DFT results

crystal & symmetry & system & lab value & method & result \\
\hline
Ga$_{6}$ZrDy & Fm-3m & - & - & r2SCAN & density ρ 7.77 g/cm^3; formation energy with respect to competing phases 32 meV/atom; Fermi-level density of states 0.22 per eV per atom \\
ThY$_{2}$Na$_{3}$ & P-3m1 & - & - & r2SCAN & density ρ 3.85 g/cm^3; cohesive energy per atom 2.82 eV atom⁻¹ \\
UB2O6 & C2/c & - & density 5.1 g/cm³ (calculated from X-ray cell, X-ray diffraction) & r²SCAN+rVV10 & density ρ 5.27 g/cm^3; formation energy with respect to competing phases -12 meV/atom; cohesive energy per atom 6.85 eV atom⁻¹ \\
SnIrTh & P-62m & - & - & r2SCAN & density ρ 13.24 g/cm^3; formation energy with respect to competing phases -132 meV/atom; cohesive energy per atom 6.41 eV atom⁻¹; Fermi-level density of states 0.22 per eV per atom \\
GeO & Pca2$_{1}$ & - & - & r²SCAN+D4 & density ρ 4.62 g/cm^3; formation energy with respect to competing phases 156 meV/atom \\
Zn$_{2}$GeSe$_{4}$ & I-42m & - & - & r²SCAN+rVV10 & density ρ 5.14 g/cm^3; formation energy with respect to competing phases 4 meV/atom; cohesive energy per atom 3.20 eV atom⁻¹ \\
NiAs-type IrTe & - & - & - & PBE & density ρ 12.82 g/cm^3; formation energy with respect to competing phases 311 meV/atom; cohesive energy per atom 4.77 eV atom⁻¹; Fermi-level density of states 0.54 per eV per atom \\
SnSc$_{3}$N & Pm-3m & - & - & r2SCAN & density ρ 5.06 g/cm^3; formation energy with respect to competing phases -10 meV/atom; cohesive energy per atom 5.32 eV atom⁻¹; Fermi-level density of states 0.57 per eV per atom \\
ZrTbP$_{2}$ & R-3m & - & - & r2SCAN & density ρ 6.32 g/cm^3; formation energy with respect to competing phases 13 meV/atom; Fermi-level density of states 0.39 per eV per atom \\
beta-Li3PO4 & Pmn21 & - & density 2.46 g/cm³ (lithiophosphate, measured specific gravity) & r²SCAN+rVV10 & density ρ 2.54 g/cm^3; formation energy with respect to competing phases -156 meV/atom; cohesive energy per atom 5.09 eV atom⁻¹ \\
ScTiV2Ge2 & P4mm & - & - & r2SCAN & density ρ 5.89 g/cm^3; cohesive energy per atom 4.94 eV atom⁻¹; Fermi-level density of states 0.775 per eV per atom \\
cristobalite-type PON & I2$_{1}$2$_{1}$2$_{1}$ & - & - & r2SCAN & density ρ 2.72 g/cm^3; formation energy with respect to competing phases -56 meV/atom; cohesive energy per atom 4.96 eV atom⁻¹ \\
PtRb$_{2}$Cl$_{4}$ & P4/mmm & - & - & r²SCAN+rVV10 & density ρ 3.87 g/cm^3; formation energy with respect to competing phases 28 meV/atom; cohesive energy per atom 3.49 eV atom⁻¹ \\
SnRbCl$_{3}$ & Pnma & - & - & r²SCAN+rVV10 & density ρ 3.56 g/cm^3; formation energy with respect to competing phases -7 meV/atom; cohesive energy per atom 3.33 eV atom⁻¹ \\
CdPd$_{2}$Ca$_{2}$ & P4/mbm & non-spin-polarized & - & r²SCAN+rVV10 & density ρ 6.10 g/cm^3; cohesive energy per atom 3.54 eV atom⁻¹; Fermi-level density of states 0.398 per eV per atom \\
Na$_{2}$O$_{2}$ & P6$_{3}$/mmc & - & Na2O2 (hexagonal, P-62m): density 2.6 g/cm³ & r2SCAN & density ρ 2.65 g/cm^3; formation energy with respect to competing phases 15 meV/atom; cohesive energy per atom 3.14 eV atom⁻¹ \\